{"formula": "cubic Nb₆InSn", "sg": "No. 210", "xc": "DFT-PBE", "net magnetization [μB/atom]": 0.0}
{"formula": "orthorhombic Ca₃Mn₃SnGe₂", "sg": "No. 67", "xc": "r²SCAN+rVV10", "maximum atomic magnetic moment μ_max [μB]": 3.94, "μ_0M [T]": 0.00, "lowest energy among non-FM spin configurations, referenced to FM [meV per magnetic atom]": -287}
{"formula": "CsK2P", "sg": "Fm-3m", "xc": "r²SCAN+rVV10", "calculated lowest direct bandgap [eV]": 1.81}
{"formula": "rhombohedral Cs₃Rb", "sg": "No. 166", "xc": "r²SCAN+rVV10", "volume [Å^3/atom]": 111}
{"formula": "orthorhombic Pb₂Mn₇O₉", "sg": "No. 38", "xc": "r²SCAN+U", "formation energy per atom [eV/atom]": -1.8}
{"formula": "LiF·3H2O", "sg": "P6322", "xc": "evGW0 from r²SCAN", "smallest direct gap from eigenvalue self-consistent GW0 [eV]": 10.26}
{"formula": "orthorhombic dirubidium peroxide", "sg": "No. 71", "xc": "r²SCAN+rVV10", "density [g/cc]": 3.92, "E_compound − E_competing phases [meV/atom]": -105, "E_coh [eV/atom]": 3.02, "lab value": "density 3.8 g/cm³ (orthorhombic, 298 K)"}
{"formula": "rhombohedral La₂IrI₂", "sg": "No. 166", "xc": "r²SCAN+rVV10", "density [g/cc]": 6.97, "E_compound − E_competing phases [meV/atom]": 57, "E_coh [eV/atom]": 5.11, "electronic density of states at the Fermi level N(E_F) [per eV per atom]": 0.62}
{"formula": "rhombohedral Sn₃(P₂S₆)S", "sg": "No. 146", "xc": "r²SCAN+rVV10", "formation energy per atom [eV/atom]": -0.3}
{"formula": "L21 Ni₂TaGa", "xc": "DFT (r2SCAN)", "net magnetization [μB/atom]": 0.0}
{"formula": "tetragonal Cu₂MnFeS₄", "sg": "No. 113", "xc": "DFT (r2SCAN)", "density [g/cc]": 4.09, "E_compound − E_competing phases [meV/atom]": 18, "E_coh [eV/atom]": 4.04, "electronic density of states at the Fermi level N(E_F) [per eV per atom]": 0.29}
{"formula": "tetragonal Ba₂MnTaO₆", "sg": "No. 139", "xc": "r²SCAN+U", "density [g/cc]": 7.48}
{"formula": "orthorhombic TlLuHgTe₃", "sg": "No. 63", "xc": "r²SCAN+rVV10", "formation energy per atom [eV/atom]": -0.8}
{"formula": "tetragonal KLaSe₂", "sg": "No. 123", "case": "spin-restricted", "xc": "DFT (r2SCAN)", "modulus of rigidity [GPa]": 17, "Young's modulus of elasticity [GPa]": 45}
{"formula": "beta-dirubidium oxalate", "xc": "DFT (r2SCAN)", "calculated band-gap energy [eV]": 3.4}
{"formula": "cubic InNbF₆", "sg": "No. 225", "xc": "DFT-PBE", "formation energy per atom [eV/atom]": -2.8}
{"formula": "cubic Th₃TlN", "sg": "No. 221", "xc": "DFT (r2SCAN)", "density [g/cc]": 12.09, "E_compound − E_competing phases [meV/atom]": 38, "E_coh [eV/atom]": 5.69, "electronic density of states at the Fermi level N(E_F) [per eV per atom]": 0.86}
{"formula": "Y2MnCo3", "sg": "C2/c", "xc": "DFT (r2SCAN)", "net magnetization [μB/atom]": 1.0}
{"formula": "monoclinic K₂Co(CO₃)₂", "sg": "No. 12", "xc": "r²SCAN+rVV10", "density [g/cc]": 3.31, "E_compound − E_competing phases [meV/atom]": 6, "E_coh [eV/atom]": 5.29}
{"formula": "ThPa2Hf2P5", "sg": "R-3m", "xc": "r²SCAN, quasi-harmonic to first order", "average linear CTE at 300 K (r2SCAN) [ppm/K]": 7.4, "average linear thermal expansion coefficient from 300 to 1000 K calculated with r2SCAN [ppm/K]": 8.2, "thermodynamic Gruneisen parameter γ_th at T = 300 K from the r2SCAN meta-GGA": 1.62, "α_V B_T (300 K, r²SCAN) [MPa/K]": 2.98}
{"formula": "Au3TeBr", "sg": "R3m", "xc": "r²SCAN+rVV10", "density [g/cc]": 9.77, "E_compound − E_competing phases [meV/atom]": 247, "E_coh [eV/atom]": 2.98}
{"formula": "trigonal RbLuCdF₆", "sg": "No. 147", "xc": "DFT (r2SCAN)", "density [g/cc]": 6.09, "E_compound − E_competing phases [meV/atom]": 128, "E_coh [eV/atom]": 4.62}
{"formula": "monoclinic LiCo₂CrO₄", "sg": "No. 12", "xc": "r²SCAN+U", "density [g/cc]": 5.46, "E_compound − E_competing phases [meV/atom]": 46}
{"formula": "hexagonal SrRh₃Sb₂", "sg": "No. 191", "xc": "DFT (r2SCAN)", "density [g/cc]": 8.70, "E_compound − E_competing phases [meV/atom]": 43, "E_coh [eV/atom]": 4.49, "electronic density of states at the Fermi level N(E_F) [per eV per atom]": 0.53}